DFT results

NbMo₆ (R-3m), +2.4% (0001) biaxial strain; HLE17; N(E) within ~0.2 eV of EF 0.617 states/eV per atom
TaMoRuCo₅ (Pmm2); LDA; N(E) within ~0.2 eV of EF 0.953 states/eV per atom
CaIn₂Te₄ (I422), -1.5% (001) biaxial strain; PET-OMAD-S (machine-learned potential); V/N 31.7 Å³/atom
NaLaTi₂O₆ (P4/mmm); MACE-MPA-0 (machine-learned potential); Hill shear modulus 95.52 GPa; VRH Young's modulus 245.3 GPa; elastic stiffness coefficient c11 330.7 GPa; elastic stiffness coefficient c12 100.6 GPa; elastic stiffness coefficient c13 130.3 GPa; elastic stiffness coefficient c33 319.3 GPa